Compound	System	Functional	Remark	Energy of the overall reaction per atom removed [eV]
amorphous Al₂O₃ with 7.2 F/nm²	reaction Al* + 3 F* + 2 HCOOH(g) → Al vacancy + AlF(HCOO)2(g) + 2 HF(g) at a top Al atom (originally bonded to 2 O and 2 F), lateral cell area of 1.11 nm²	ωB97M-V//r2SCAN+rVV10	r2SCAN+rVV10 missed its lab check on which materials etch; one patch of a glass that a learned potential made; the surface is metastable, as it has a lower form	2.94